Calculated properties

| crystal | space group | method | remark | magnetic moment [Bohr magnetons per atom] |
|---|---|---|---|---|
| MoMnSb2 | P-3m1 | r2SCAN+rVV10 | the magnetic order is undecided | 0.0 |
| Y2NiSiO6 | P2_1/c | r2SCAN+U | the magnetic order is undecided | 0.0 |
| Co3Sb4 | C2/m | r2SCAN+rVV10 | the magnetic order is undecided | 0.0 |
| PO2 | P2_1/m | r2SCAN+rVV10 | - | 0.0 |
| Sc7N | P6_3/mmc | r²SCAN | the magnetic order is undecided | 0.5 |
| AlWO5 | P-1 | HSE06+D3 | - | 0.0 |
| Ca3Y3Ni4Al6O24 | R-3c | r²SCAN | - | 0.0 |
| TiSbO2 | Pm | r2SCAN+U+rVV10 | - | 0.0 |
| Sr2Gd2O5 | Cmcm | r²SCAN | - | 0.0 |
| Na2MnAlH6 | Fm-3m | r²SCAN | - | 0.0 |
| ZrCo4In | F-43m | r²SCAN | - | 1.1 |
| Sr2In3N2 | P2/m | r²SCAN | - | 0.0 |
| Mn4PdPt3 | I4/mmm | r²SCAN | - | 0.0 |
| MnFeNi2B2 | P-42m | GGA-PBEsol | the magnetic order is undecided | 0.0 |
| CaAg2WS4 | P1 | r²SCAN | - | 0.0 |
| CrSn3P4 | P-1 | r2SCAN+rVV10 | the magnetic order is undecided | 0.0 |
| NaAg2F6 | C2/c | r²SCAN | - | 0.0 |
| SrZr2VN5 | Pnma | r2SCAN+rVV10 | - | 0.0 |
| RhBO3 | R-3c | r2SCAN+rVV10 | - | 0.0 |
| Tl2MoO6 | P2_1/c | r²SCAN | - | 0.0 |
| WPN3 | P-6m2 | r2SCAN+rVV10 | - | 0.0 |
| Y2MgPdO5 | Pca2_1 | r²SCAN | - | 0.0 |
| FeRhO3 | P63/mmc | HSE | - | 0.0 |
| WO(BO3) | Cmm2 | r2SCAN+U | - | 0.0 |
| WMo6Re2C9 | P-62m | r²SCAN | - | 0.0 |
| BaO (baria) | Amm2 | r²SCAN | - | 0.0 |
| MgBeS2 | Pna21 | r2SCANh | - | 0.0 |
| Mn3RuGaSb5 | P3m1 | r2SCAN+rVV10 | - | 0.0 |
| CuCoIn2Se5 | P1 | r2SCAN+rVV10 | the magnetic order is undecided | 0.0 |
| K2NaSbCl6 | P2_1/c | HSEsol | - | 0.0 |
| HgTeS3 | P2_1 | r²SCAN | - | 0.0 |
| BaFe4O7 | P6_3/m | r²SCAN | - | 0.0 |